First-principles data

I adatom on Si-terminated tetragonal WSi2(112) at an initial Br coverage of 6.4 nm⁻², 1.24 nm² cell by optB88-vdW//rev-vdW-DF2 (remark: the same calculation in rev-vdW-DF2 missed its lab check on clean surfaces; the surface itself rearranges; the layer rearranges into a higher form than its reference, and a lower one may exist; the layer has a lower arrangement that the search missed) → E_ads (negative if bound) -2.13 eV, change in adsorption energy relative to the clean surface (positive = weaker binding) 0.62 eV
2H-WS2 (P63/mmc) with Sn on 4.17% of the W sites (7.7×10²⁰ cm⁻³), bulk layered crystal, periodic array of neutral dopants, at the undoped r2SCAN+rVV10 lattice, no spin-orbit coupling by HSE06 on r2SCAN+rVV10 geometries (remark: not checked against measurements; its carriers are neither clearly free nor bound; the valence band edge is ill-defined) → doping-induced shift of the lowest sublevel of the split valence band edge -0.514 eV, spectral weight in the lowest-energy level arising from valence band edge splitting 15 %, doping-induced shift of the second-lowest VBM-derived level -0.012 eV, spectral weight of the second-lowest VBM-derived level 75 %